Calculated properties

At the GGA-PBEsol level, Sc_Ta at the 1/2⟨111⟩ edge dislocation in Ta in Im-3m (b = 1/2⟨111⟩, line direction ⟨112⟩, slip plane (110), defect spacing of 8.0 Å along the line) shows a Sc nearest-neighbour distance at the dislocation core of 2.88 Å, a net charge of Sc at the dislocation core from Löwdin population analysis of 0.37 e, a distance r from the core center, most stable site of 1.9 Å and a Voronoi excess volume of its most favourable core site before segregation of 11.4 %.